amorphous SiO2 with 4.1 × 10¹⁴ F atoms/cm², etch step (*O)3SiF + FNO(g) → (*O)2SiF2 + *ONO (FNO breaking the Si-O back bond), 1.45 nm² slab cell, reaction at the Si with starting bonds of 1.56 Å to F and 1.61, 1.62 and 1.64 Å to O, of which the 1.64 Å one is cleaved / r2SCAN+rVV10 (remark: one patch of a glass that a learned potential made; one site of one small amorphous model; the surface is metastable, as it has a lower form; charges from the smooth valence density) / net charge of the gas-derived atoms at the transition state from Bader analysis -0.28 e / Bader charge summed over all atoms from the incoming gas in the adsorbed-product configuration -0.58 e